Computed values

When B1 Ga1 Sb2 (R3m, #160) is calculated with LDA, the density of states within about 0.4 eV of the Fermi level is 0.096 states/eV per atom. We ran r²SCAN on a Ti atom occupying a Nb lattice site (Ti_{Nb}) in tantalum niobium tungsten carbide (Ta₂NbWC₃) (R3m, #160) (1 in 4) and found that its density of states within about 0.4 eV of the Fermi level is 0.363 states/eV per atom. We ran OFR2 on P substituting for C (next to 3 Hf, 2 Nb and 1 Ta) in Hf3Ta2NbC6 (P-1) (1 in 12) and found that its density of states within about 0.4 eV of the Fermi level is 0.301 states/eV per atom. When a neutral Zn vacancy in CaLa2Zn (P4/mmm) (32-atom cell) is calculated with r²SCAN, the density of states within about 0.4 eV of the Fermi level is 1.165 states/eV per atom. We ran HSE06 on an Al atom occupying an In lattice site (Al_{In}) (12-fold site) in HfCoIn₅ intermetallic (P4/mmm, #123) (1 in 20) and found that its density of states within about 0.4 eV of the Fermi level is 0.356 states/eV per atom. We ran r²SCAN on neutral interstitial S (Sᵢ) in Pt4 S2 Se3 Te3 (P1, #1) (24-atom cell) and found that its density of states within about 0.4 eV of the Fermi level is 0.262 states/eV per atom. We ran LDA on Fe substituting for Ga in rock-salt GaTe (Fm-3m) (1 in 27) (remark: doubtful) and found that its density of states within about 0.4 eV of the Fermi level is 0.411 states/eV per atom. When a neutral Ag-on-Pd antisite (Ag_{Pd}) (next to 2 Ag and 10 Pd) in Pd₇Ag intermetallic (Fm3̄m, #225) (32-atom cell) is calculated with AM05, the density of states within about 0.4 eV of the Fermi level is 1.364 states/eV per atom. We ran HSE06 on a Ta atom occupying a Zr lattice site (Ta_{Zr}) in zirconium ruthenium silicide (Zr₄Ru₇Si₆) (Im3̄m, #229) (1 in 8) and found that its density of states within about 0.4 eV of the Fermi level is 0.392 states/eV per atom. When an Ag atom occupying a Pt lattice site (Ag_{Pt}) (next to 1 Al, 7 Pt and 4 Zn) in Pt₅Zn₂Al intermetallic (Pbam, #55) (1 in 20) is calculated with HSE06, the density of states within about 0.4 eV of the Fermi level is 0.228 states/eV per atom. When Mo₄Co₃Ir intermetallic (Pmm2, #25) is calculated with r²SCAN, the density of states within about 0.4 eV of the Fermi level is 0.902 states/eV per atom and the energy of mixing from MoIr and MoCo in the Pmma structure is 18.45 meV/atom. We ran optPBE-vdW on MnFeNi₆ intermetallic (P4/mmm, #123) and found that its density of states within about 0.4 eV of the Fermi level is 0.868 states/eV per atom, its spin polarisation near the Fermi level is -18.27 % and its largest spin moment on one atom is 3.224 μB. When titanium aluminum nitride (TiAlN₂) (I4̄2d, #122) is calculated with HSE06, the density of states within about 0.4 eV of the Fermi level is 0.390 states/eV per atom. When AgCo4MnTe5Se3 (Cm) is calculated with r²SCAN, the density of states within about 0.4 eV of the Fermi level is 0.303 states/eV per atom, the spin polarisation near the Fermi level is 23.09 %, the largest spin moment on one atom is 4.026 μB and the energy of mixing from AgCo4MnSe8 and AgCo4MnTe8 in the F-43m structure is 20.88 meV/atom. We ran PBEsol on Ni9GeSb2 (P4/mmm) and found that its density of states within about 0.4 eV of the Fermi level is 0.694 states/eV per atom, its shear modulus (Hill average) is 80.93 GPa, its Young's modulus (Hill average) is 214.0 GPa, its elastic constant C11 is 292.8 GPa, its elastic constant C12 is 154.5 GPa and its elastic constant C13 is 155.9 GPa. We ran PBEsol on a neutral Cu-on-Se antisite (3-fold site) in Pt4CuSe8 (R-3m) (26-atom cell) and found that its density of states within about 0.4 eV of the Fermi level is 0.370 states/eV per atom.